First-principles data

Task: estimate the TASK on r2SCAN geometries result for InP (F-43m) with Pb on 1.56% of the In sites (3.1×10²⁰ cm⁻³) (periodic array of neutral dopants, at the undoped r2SCAN+rVV10 lattice, no spin-orbit coupling) (remark: not checked against measurements; one dopant per cell can't show mixed charge states).
Answer: number of free charge carriers in the host bands per impurity atom 0.00